First-principles data

We ran r2SCAN on Fe1 Pt2 V3 [P4/mmm] and found that its heat of formation is -0.4 eV atom⁻¹.